Calculated properties

amorphous Si3N4 slab terminated by NH2 (4.3 nm⁻²) and NH (4.3 nm⁻²), surface N atom (bonded to H and Si, and to Si of the adsorbate; 1.1 Å below the adsorbate-free surface's top heavy atom) beside intact adsorbed SiCl4, coverage 0.86 per nm² / r2SCAN ΔSCF on r2SCAN+rVV10 geometries (remark: its lab check passed, but had no case like this; one small patch, and a learned potential made the glass; the surface is metastable, as it has a lower form; a bond of the surface opens) / N 1s binding energy (referenced to the vacuum level of the adsorbate-free surface, calibrated to one measured line) 401.66 eV / N 1s chemical shift referenced to the substrate's own N 1s line 0.64 eV / initial-state term of ΔEB(N 1s) relative to the substrate line 0.32 eV / relaxation contribution to the N 1s chemical shift with respect to the substrate peak 0.32 eV
SiO2(101) (α-cristobalite, single SiOH: 4.9 nm⁻²), N atom (in C12H31AlN3; bonded to H, 2 C and Al; donating an H bond to O) of reacted Al(NEt2)3 (turned into C12H31AlN3 (with H from the slab, on O)), coverage 0.61 per nm² / HSE06 ΔSCF on r2SCAN+rVV10 geometries (remark: its lab check passed, but had no case like this; other products may be lower) / N 1s binding energy (referenced to the vacuum level of the adsorbate-free surface, calibrated to one measured line) 406.05 eV